Na2InGaSe4 [#121] by HSE → ΔHf -0.93 eV per atom
LaNi4Ge [Cmmm] by HSE → ΔHf -0.44 eV per atom
SrAgPO4 [#63] by SOGGA11 (remark: doubtful: it includes the strain energy of another functional's geometry) → ΔHf -1.86 eV per atom
Cr4NiGaS8 [F-43m] by r²SCAN → ΔHf -0.97 eV per atom
TiAl5Mo3Ni3 [Cmm2] by GGA-PBEsol → ΔHf -0.36 eV per atom
Ni2AuGa [#123] by r²SCAN → ΔHf -0.19 eV per atom
Mn2Pt3 [#139] by OFR2 (remark: not the ground state) → ΔHf -0.37 eV per atom
RuPt5 [#12] by RPA@r2SCAN → ΔHf 0.00 eV per atom
ZrFe3Co2 [#44] by DFT-LDA → ΔHf -0.18 eV per atom
HfZrSnSe6 [#146] by optB86b-vdW (remark: doubtful: it includes the strain energy of another functional's geometry) → ΔHf -0.96 eV per atom
InGa4Al3Sb8 [R3m] by GGA-PBEsol → ΔHf -0.10 eV per atom
Ti3Rh2NiGaAl2 [#38] by GGA-PBEsol → ΔHf -0.73 eV per atom
Ta2WCo [#225] by r²SCAN → ΔHf -0.09 eV per atom
HfTiCu [#129] by r2SCAN+SOC → ΔHf -0.13 eV per atom
chalcopyrite ZnSiSb2 by HSE → ΔHf -0.04 eV per atom
Mg2ZrS3O [Cm] by GGA-PBEsol → ΔHf -1.75 eV per atom
VFePtPd [#119] by mBEEF (remark: doubtful) → ΔHf -0.46 eV per atom
AgRhCo4Al6 [#139] by r2SCAN+rVV10 → ΔHf -0.52 eV per atom
Sr4PbS5 [#139] by GGA-PBEsol → ΔHf -1.89 eV per atom
Ag2NiGeS4 [#82] by PET-OMat-S (machine-learned potential) → ΔHf -0.22 eV per atom
CdHgO2 [#194] by MACE-MPA-0 (machine-learned potential) → ΔHf -0.83 eV per atom
Cd3Sn3S4Se2 [P3m1] by mBEEF (remark: doubtful: it includes the strain energy of another functional's geometry) → ΔHf -0.41 eV per atom
Au5In [P4/mmm] by OFR2 → ΔHf -0.07 eV per atom
Rh2Cu3Al3 [#189] by optB88-vdW → ΔHf -0.49 eV per atom
YMoGe [#129] by GGA-PBEsol → ΔHf -0.55 eV per atom
Sr2ZnPbS4 [#10] by r²SCAN → ΔHf -1.46 eV per atom
Nb8Al [#69] by HSE → ΔHf -0.07 eV per atom
PtSn2Se6 [#148] by HSE06+D3(BJ) → ΔHf -0.48 eV per atom
CsKTeBr4I2 [#119] by PET-OMAD-S+D3(BJ) (machine-learned potential) → ΔHf -1.26 eV per atom
Mg2Y2CuAu3 [#107] by vdW-DF → ΔHf -0.60 eV per atom
Ga5AlP2Sb4 [#156] by HSE → ΔHf -0.27 eV per atom
corundum-type Ti2O3 by HSE → ΔHf -3.04 eV per atom [experimental value: formation enthalpy = -1520.9 kJ/mol (β, 298 K)]